Computed values

According to TASK, an O vacancy with added 2 F near the interface of SiO2 on Si(001) (model 3) (0.3 Å into the Si from interface 1) (remark: one site in one model; shallow levels aren't counted; includes a wider rearrangement of the stack) has a stable charge state throughout the Si band gap of 0.00 e. At the DFT-r2SCAN level, a Si dangling bond (backed by three Si, a centre of the Pb family) with added H near the interface of Si(110)/SiO2/HfO2 system (0.6 Å into the Si from interface 4, the lower (110) face of Si against SiO2) (remark: one site in one model; shallow levels aren't counted; a lower structure may be missing) shows a stable charge state throughout the Si band gap of 0.00 e.